{"formula": "uranium zirconium carbide (UZr3C4)", "sg": "#139", "case": "(100)-oriented surface", "xc": "RPBE", "RPBE molecular adsorption energy of NH3 [eV]": -0.54}
{"formula": "TiWMnCo3Ge3", "sg": "Pmn21", "case": "(010) surface", "xc": "RPBE", "RPBE molecular adsorption energy of NH3 [eV]": -0.57}
{"formula": "BiFLa8N2OSn3", "sg": "#4", "case": "(101)-oriented surface", "xc": "RPBE", "RPBE molecular adsorption energy of NH3 [eV]": -0.70}